First-principles data

GaPO3S in P1 / r2SCAN meta-GGA / rms displacement at 298 K (O, a): 0.110 Å / rms displacement at 298 K (O, b): 0.110 Å / rms displacement at 298 K (O, c): 0.119 Å / rms displacement at 298 K (S, a): 0.099 Å / rms displacement at 298 K (S, b): 0.182 Å / rms displacement at 298 K (S, c): 0.145 Å
Mg (10-10)–BiOI monolayer interface / r2SCAN+rVV10 with HSE06 band edges (remark: this method failed a lab check: a barrier's change between two contacts, against spectra) / electron barrier: -0.81 eV